Simulation summary

Compound & Space group & Case & observed & Method & Result \\
\hline
Ag2Ca2Sn2Te5 & P3m1 & - & - & HSE06 & computed band gap 1.07 eV \\
zircon-type lutetium orthovanadate & I41/amd & - & band gap = 3.8 eV (single crystal) & HSE06 & computed least direct gap 4.48 eV \\
GeBr2 (germanium dibromide) & Pnma & - & - & r²SCAN & formation energy -0.56 eV/atom \\
BGaN2 & I-42d & - & - & HSE06 & net magnetic moment 0.00 μB/atom \\
Sb2(AsO4)(PO4) & P21/m & - & - & DD-r2SCANH with spin-orbit coupling & excess of the least direct gap over the band gap by DD-r2SCANH 0.29 eV \\
Br2CsISn & P4/mbm & - & - & r²SCAN & net magnetic moment 0.00 μB/atom \\
CsAu(OH)2 & C2 & - & - & r²SCAN & volume 17.7 Å³/atom \\
Li3MnNiO5 & P2/c & - & - & r2SCAN+U & volume 8.3 Å³/atom \\
VO(PO4) (vanadyl phosphate) & C2/m & - & - & r2SCAN+rVV10 & net magnetic moment 0.00 μB/atom \\
RaGe2Br6 & P4/mmm & - & - & r2SCAN+rVV10 with independent particles and r2SCAN+rVV10's gap & electronic permittivity by independent particles 6.79; spread of the onset of absorption between polarisations 0.49 eV \\
AlMoPt & F-43m & - & - & r²SCAN & density 9.92 g/cm³; energy above competing phases 488 meV/atom; cohesive energy 5.22 eV/atom; states at Fermi level 0.59 per eV per atom \\
YB3O6 (yttrium metaborate) & P63/m & - & - & r²SCAN & computed band gap 4.87 eV \\
BiCsF6Tl2 & Pmmm & - & - & HSE06 & net magnetic moment 0.00 μB/atom \\
KSeS & I-42d & - & - & r2SCAN+rVV10 & volume 29.3 Å³/atom \\
AcO3Sc & Imma & - & - & r2SCAN with independent particles and HSE06's gap & Abbe number 43.7 \\
ZnInGaO4 (indium gallium zinc oxide) & P2/m & - & - & HSE06 & volume 11.7 Å³/atom \\
SrCaIBr3 & Pc & - & - & r2SCAN+rVV10 & lowest optical vibration at Γ 15 cm⁻¹; highest vibration at Γ, with the longitudinal shift 221 cm⁻¹; mean frequency of the polar vibrations 25 cm⁻¹ \\
Mg2Si2Sr & I4/mmm & - & - & r²SCAN & volume 22.6 Å³/atom \\
Li2Si & R-3m & - & - & r²SCAN & net magnetic moment 0.00 μB/atom \\
beta-BBO & - & - & density = 3.849 g/cm³ (β) & HSE06 & computed least direct gap 6.60 eV; density 3.77 g/cm³ \\
Ni2RbSe3 & R-3m & - & - & r2SCAN, of the electrons alone, at long wavelengths & birefringence 1.811; refractive index 3.562 \\
GeHCl3 & P63 & - & - & rev-vdW-DF2 & volume 25.6 Å³/atom \\
IIrTe & P21/m & temperature: 300 & - & Boltzmann equation in r2SCAN+rVV10 & mean lattice thermal conductivity at 300 K by the Boltzmann equation in r2SCAN 9.87 W/(m K); lattice thermal conductivity in its worst direction at 300 K by the Boltzmann equation in r2SCAN 0.86 W/(m K); ratio of the best direction's lattice thermal conductivity to the worst's at 300 K by the Boltzmann equation in r2SCAN 19.59; mean width of the phonons, as a share of their frequency, at 300 K by the Boltzmann equation in r2SCAN 0.6 %; share of the lattice thermal conductivity that is tunnelling between modes at 300 K by the Boltzmann equation in r2SCAN 0.0 % \\
AsCs2I6Tl & R-3 & - & - & r2SCAN+rVV10 & mean electron effective mass 0.29 m_e \\
Ga3GeK & I4mm & - & - & phonons alone in r2SCAN, at 300 K & mean free path of electrons at 300 K in r2SCAN 8.4 nm \\
Ga2SSr2 & R-3m & - & - & phonons alone in PBEsol, at 300 K & mean free path of electrons at 300 K 8.2 nm \\
GeLaRhSi & Cmcm & - & - & PBEsol, fully quasi-harmonic & mean linear thermal expansion at 300 K in the full quasi-harmonic approximation by PBEsol 9.6 10⁻⁶/K \\
BeMo3 & Pm-3n & - & - & r²SCAN & formation energy 0.00 eV/atom \\
NbPO5 (niobium oxyphosphate) & P2/m & - & - & r²SCAN & net magnetic moment 0.00 μB/atom \\
zinc-blende copper(I) iodide & - & - & hole mass = 1.4 m_e (from emission band temperature shift, exciton-electron collision emission) & r2SCAN+D4, averaged at 300 K & mean hole mass 0.81 mₑ \\
F2OPb2 & P42/mcm & - & - & r2SCAN+rVV10 & formation energy -2.04 eV/atom \\
GeAsTe4I3 & P3m1 & - & - & HSE06 & computed band gap 1.01 eV \\